First-principles data

Ba2PtIn [Cm, monoclinic] by r2SCAN+rVV10 → 400–700 nm absorption cross section per volume of a sphere in water in the small-particle limit 35 μm²/μm³, 700–1350 nm absorption cross section per volume of a sphere in water in the small-particle limit 9.1 μm²/μm³
Sc2MgCoC [P4/mmm, tetragonal] by r2SCAN → 400–700 nm absorption cross section per volume of a sphere in water in the small-particle limit 16 μm²/μm³, 700–1350 nm absorption cross section per volume of a sphere in water in the small-particle limit 6.8 μm²/μm³
Mg4PdSn [C2/c, monoclinic] by r2SCAN → 400–700 nm absorption cross section per volume of a sphere in water in the small-particle limit 12 μm²/μm³, 700–1350 nm absorption cross section per volume of a sphere in water in the small-particle limit 3.7 μm²/μm³
Ti2NiRh5 [Pbam] by r2SCAN → 400–700 nm absorption cross section per volume of a sphere in water in the small-particle limit 6.3 μm²/μm³, 700–1350 nm absorption cross section per volume of a sphere in water in the small-particle limit 3.0 μm²/μm³
U4Tc7Si6 [Im-3m, cubic] by r2SCAN → 400–700 nm absorption cross section per volume of a sphere in water in the small-particle limit 9.3 μm²/μm³, 700–1350 nm absorption cross section per volume of a sphere in water in the small-particle limit 2.9 μm²/μm³
Ca2Cu2Si [C2/c, monoclinic] by r2SCAN → 400–700 nm absorption cross section per volume of a sphere in water in the small-particle limit 24 μm²/μm³, 700–1350 nm absorption cross section per volume of a sphere in water in the small-particle limit 5.3 μm²/μm³
Ca5LaIn6 [Cmmm, orthorhombic] by r2SCAN → 400–700 nm absorption cross section per volume of a sphere in water in the small-particle limit 20 μm²/μm³, 700–1350 nm absorption cross section per volume of a sphere in water in the small-particle limit 6.2 μm²/μm³
Ir3PtCu2B3 [Amm2, orthorhombic] by r2SCAN → 400–700 nm absorption cross section per volume of a sphere in water in the small-particle limit 14 μm²/μm³, 700–1350 nm absorption cross section per volume of a sphere in water in the small-particle limit 5.2 μm²/μm³
ScIrCuSn [F-43m, cubic] by r2SCAN → 400–700 nm absorption cross section per volume of a sphere in water in the small-particle limit 14 μm²/μm³, 700–1350 nm absorption cross section per volume of a sphere in water in the small-particle limit 7.7 μm²/μm³
SmCuSn [P63mc] by r2SCAN → 400–700 nm absorption cross section per volume of a sphere in water in the small-particle limit 15 μm²/μm³, 700–1350 nm absorption cross section per volume of a sphere in water in the small-particle limit 2.9 μm²/μm³
CaMgRh [Imma, orthorhombic] by r2SCAN → 400–700 nm absorption cross section per volume of a sphere in water in the small-particle limit 24 μm²/μm³, 700–1350 nm absorption cross section per volume of a sphere in water in the small-particle limit 7.0 μm²/μm³
CdBi2 [Pnnm] by r2SCAN+rVV10 → 400–700 nm absorption cross section per volume of a sphere in water in the small-particle limit 14 μm²/μm³, 700–1350 nm absorption cross section per volume of a sphere in water in the small-particle limit 4.2 μm²/μm³
YZr5N4 [C2/m] by r2SCAN → 400–700 nm absorption cross section per volume of a sphere in water in the small-particle limit 20 μm²/μm³, 700–1350 nm absorption cross section per volume of a sphere in water in the small-particle limit 5.8 μm²/μm³
Cu3Ni4ZrO12 [Im-3, cubic] by r2SCAN+U → 400–700 nm absorption cross section per volume of a sphere in water in the small-particle limit 18 μm²/μm³, 700–1350 nm absorption cross section per volume of a sphere in water in the small-particle limit 17 μm²/μm³
La12Ni6Ge [Im-3, cubic] by r2SCAN → 400–700 nm absorption cross section per volume of a sphere in water in the small-particle limit 18 μm²/μm³, 700–1350 nm absorption cross section per volume of a sphere in water in the small-particle limit 4.8 μm²/μm³
Sr2Pd4GeSi3 [P-4m2, tetragonal] by r2SCAN → 400–700 nm absorption cross section per volume of a sphere in water in the small-particle limit 39 μm²/μm³, 700–1350 nm absorption cross section per volume of a sphere in water in the small-particle limit 3.7 μm²/μm³
fcc Nd by r2SCAN → 400–700 nm absorption cross section per volume of a sphere in water in the small-particle limit 17 μm²/μm³, 700–1350 nm absorption cross section per volume of a sphere in water in the small-particle limit 3.9 μm²/μm³
SrRhSn [P4/nmm] by r2SCAN+rVV10 → 400–700 nm absorption cross section per volume of a sphere in water in the small-particle limit 20 μm²/μm³, 700–1350 nm absorption cross section per volume of a sphere in water in the small-particle limit 6.4 μm²/μm³
BaMg2ZnGe [I4mm] by r2SCAN → 400–700 nm absorption cross section per volume of a sphere in water in the small-particle limit 18 μm²/μm³, 700–1350 nm absorption cross section per volume of a sphere in water in the small-particle limit 4.9 μm²/μm³
Hf2MnRu [Fm-3m, cubic] by r2SCAN → 400–700 nm absorption cross section per volume of a sphere in water in the small-particle limit 10 μm²/μm³, 700–1350 nm absorption cross section per volume of a sphere in water in the small-particle limit 5.7 μm²/μm³
SrCu9Si4 [I4/mcm, tetragonal] by r2SCAN → 400–700 nm absorption cross section per volume of a sphere in water in the small-particle limit 14 μm²/μm³, 700–1350 nm absorption cross section per volume of a sphere in water in the small-particle limit 4.3 μm²/μm³
PuPdPt2 [P4/mmm, tetragonal] by r2SCAN → 400–700 nm absorption cross section per volume of a sphere in water in the small-particle limit 6.9 μm²/μm³, 700–1350 nm absorption cross section per volume of a sphere in water in the small-particle limit 4.1 μm²/μm³
BaPd3Sn [Imma, orthorhombic] by r2SCAN → 400–700 nm absorption cross section per volume of a sphere in water in the small-particle limit 20 μm²/μm³, 700–1350 nm absorption cross section per volume of a sphere in water in the small-particle limit 7.1 μm²/μm³
ScCu2Zn2 [P2_1/m, monoclinic] by r2SCAN → 400–700 nm absorption cross section per volume of a sphere in water in the small-particle limit 18 μm²/μm³, 700–1350 nm absorption cross section per volume of a sphere in water in the small-particle limit 5.4 μm²/μm³
LaMg3In2 [Immm, orthorhombic] by r2SCAN → 400–700 nm absorption cross section per volume of a sphere in water in the small-particle limit 14 μm²/μm³, 700–1350 nm absorption cross section per volume of a sphere in water in the small-particle limit 3.4 μm²/μm³
Ca5Mg4Ag [P4/mmm, tetragonal] by r2SCAN → 400–700 nm absorption cross section per volume of a sphere in water in the small-particle limit 37 μm²/μm³, 700–1350 nm absorption cross section per volume of a sphere in water in the small-particle limit 7.0 μm²/μm³
Y4Ir2Ga [R-3m, rhombohedral] by r2SCAN → 400–700 nm absorption cross section per volume of a sphere in water in the small-particle limit 19 μm²/μm³, 700–1350 nm absorption cross section per volume of a sphere in water in the small-particle limit 6.9 μm²/μm³
SrNbRuAs2 [I-4m2, tetragonal] by r2SCAN → 400–700 nm absorption cross section per volume of a sphere in water in the small-particle limit 14 μm²/μm³, 700–1350 nm absorption cross section per volume of a sphere in water in the small-particle limit 6.2 μm²/μm³
BaPdSnGe2 [I4mm, tetragonal] by r2SCAN → 400–700 nm absorption cross section per volume of a sphere in water in the small-particle limit 16 μm²/μm³, 700–1350 nm absorption cross section per volume of a sphere in water in the small-particle limit 6.3 μm²/μm³
La2Ir5Ge3 [Ibam] by r2SCAN → 400–700 nm absorption cross section per volume of a sphere in water in the small-particle limit 15 μm²/μm³, 700–1350 nm absorption cross section per volume of a sphere in water in the small-particle limit 5.3 μm²/μm³
CaAuSb [R3m, rhombohedral] by r2SCAN+rVV10 → 400–700 nm absorption cross section per volume of a sphere in water in the small-particle limit 12 μm²/μm³, 700–1350 nm absorption cross section per volume of a sphere in water in the small-particle limit 3.2 μm²/μm³
Pt2Au [I4/mmm, tetragonal] by r2SCAN → 400–700 nm absorption cross section per volume of a sphere in water in the small-particle limit 15 μm²/μm³, 700–1350 nm absorption cross section per volume of a sphere in water in the small-particle limit 2.8 μm²/μm³